First-principles data

isolated Al adatom on Zn(0001) at an A step (square microfacet) / RPBE (remark: the same calculation in r2SCAN+rVV10 missed its lab check on barriers; the adatom is metastable, as it's lower once it enters or rearranges the surface) / hopping barrier on the upper terrace 0.003 eV / hopping barrier along the step's foot 0.163 eV / barrier for descending the step by a hop, from its upper edge 0.141 eV / Ehrlich-Schwoebel barrier by a hop (descent saddle less terrace saddle) 0.138 eV / barrier for descending the step by exchange, from its upper edge 0.003 eV / Ehrlich-Schwoebel barrier by exchange (descent saddle less terrace saddle) 0.000 eV
V_C near the interface of SiO2 on the polar faces of 4H-SiC, model 3, depth 3.2 Å in 4H-SiC from interface 2, C-face (000-1) 4H-SiC/SiO2, 4-fold Si-coordinated site / hybrid DFT (HSE06) (remark: one site in one model; shallow levels aren't counted; includes a wider rearrangement of the stack; the carrier is trapped on other atoms nearby; involves a charge that breaks a bond of the interface's own) / stable charge with the Fermi level at the VBM of 4H-SiC 2 e / stable charge with the Fermi level at the CBM of 4H-SiC -2 e
bare NiAl(110) surface, ordered monolayer of the alkyne C10H18 (R-C≡CH → RCC* + ½ H2, R = octyl) / optB88-vdW on rev-vdW-DF2 geometries (remark: not checked against measurements; a small difference, which magnifies errors) / reaction energy per added molecule (on going from 3.46 to 4.33 per nm², negative if favourable) -2.8 eV
indium gallium oxide (amorphous, 3 In per 1 Ga), In atom (bonded to 5 O at 2.07 to 2.25 Å), non-defective cell, melt-quench realization 7 / r2SCAN with semicore states (remark: such values missed their lab check, which had only other elements; a learned potential made the glass; the sign means little, as η is near 1) / quadrupole coupling C_Q of ¹¹⁵In 217 MHz